r2SCAN gives NaNdO₂ [I4₁/amd, no. 141] a high-frequency dielectric constant ε_∞ of 3.66, an ε_ion of 15.1, a RI of 1.91, a double refraction of 0.015, a reflectance in the transparent region below the gap of 0.098 and an electronic polarizability volume of 6.92 Å³ per formula unit.
r2SCAN+U and HSE06 predicts that AgAsO₅V [C2/c, no. 15] (remark: has imaginary modes) has a high-frequency dielectric constant ε_∞ of 4.97, a RI of 2.23, a double refraction of 0.476, a reflectance in the transparent region below the gap of 0.145, an electronic polarizability volume of 13.0 Å³ per formula unit and a highest polar longitudinal optical phonon frequency of 916 cm⁻¹.